DFT results

We ran LAK on r2SCAN geometries on an O atom (bonded to 3 Ga and 1 Zn; 3.19 Å from the defect) at interstitial H (charge +1; as a hydroxyl; nearest metals Ga at 2.4 Å, Zn at 2.4 Å, Ga at 2.6 Å, Ga at 3.1 Å and Ga at 3.2 Å) in amorphous Ga-Zn mixed oxide with a molar Ga-to-Zn ratio of 5:1 (remark: such values missed their lab check; a learned potential made the glass) and found that its electric quadrupole coupling constant C_Q of the O-17 nucleus is 3.65 MHz.
We ran HSE06 on r2SCAN geometries on an O atom (bonded to 1 In, 1 Ga and 1 Zn; 2.84 Å from the defect) at an O vacancy (charge +2; the missing O was bonded to 1 In, 1 Ga and 2 Zn; nearest metals In at 2.3 Å, Zn at 2.4 Å, Zn at 2.5 Å, Ga at 3.1 Å and Zn at 3.2 Å) in amorphous In-Ga-Zn oxide (In:Ga:Zn = 4:1:1) (remark: such values missed their lab check; a learned potential made the glass; includes a lasting rearrangement of the glass) and found that its electric quadrupole coupling constant C_Q of the O-17 nucleus is 4.30 MHz.